When a (100)-oriented surface of Sc3ReO (space group No. 12) is calculated with r²SCAN, the surface formation energy is 1.4 J/m².

When Ba2MnTiO6 (space group No. 166) is calculated with r2SCAN+U, the G-modulus is 78 GPa and the E-modulus is 198 GPa.

We ran HSE on Sr4AlTi2NbO12 (space group No. 139) and found that its calculated fundamental gap including spin–orbit effects is 3.45 eV.

We ran r2SCAN+rVV10 on anatase TiO2 (space group I41/amd) and found that its G-modulus is 62 GPa and its E-modulus is 169 GPa. Experimentally, TiO2 (rutile, P42/mnm) has a shear modulus of 113.1 GPa. Experimentally, TiO2 (tetragonal) has a Young's modulus of 283 GPa.

We ran r²SCAN on grossite CaAl4O7 (remark: with most of the surface rearranged) and found that its particle elongation (Gibbs–Wulff construction) is 1.17, its flatness of the equilibrium crystal shape is 1.49, its area fraction of the dominant facet family in the Wulff shape is 29 %, its Wulff-shape surface energy Σγ_hkl A_hkl/ΣA_hkl is 1.31 J/m², its 5 nm particle formation energy is -3.181 eV/atom and its Wulff crystal sphericity is 0.903.

When Ag3AsS4 (space group Pmn21) is calculated with HSE06 with spin-orbit coupling where it matters, at 300 K, the hole density-of-states effective mass (HSE06) is 3.20 m0.

We ran the study of adsorption in the RPA (on RPBE's orbitals and structures) on a (110)-oriented surface of NiPdSi2 (space group No. 26) and found that its energy of on-top CO relative to the most favourable alternative site in the random-phase approximation is -0.37 eV.

When Zr3TaZn8 (space group No. 160) is calculated with r²SCAN, the minimum site-exchange energy of two unlike atoms is -0.13 eV.

When BaY2S4 (space group No. 62) is calculated with r²SCAN, the electronic dielectric permittivity εel (r2SCAN meta-GGA) is 5.43.

When BaThO3 (space group No. 221) is calculated with r²SCAN, the ρ_calc is 7.24 g/cc, the decomposition energy ΔEd (compound minus competing phases) is 110 meV atom⁻¹ and the cohesive energy of the solid is 6.83 eV/atom. In experiments on it, the density is 7.63 g/cm³ (cubic perovskite, theoretical density).

We ran r²SCAN on HfZrCu2Ga2 (space group No. 26) and found that its ρ_calc is 9.21 g/cc, its decomposition energy ΔEd (compound minus competing phases) is 18 meV atom⁻¹, its cohesive energy of the solid is 4.73 eV/atom and its Fermi-level density of states is 0.60 per eV per atom.

We ran B3LYP on Mg9Hg7O16 (space group No. 12) (NSP calculation) and found that its enthalpy of formation is -1.7 eV/atom.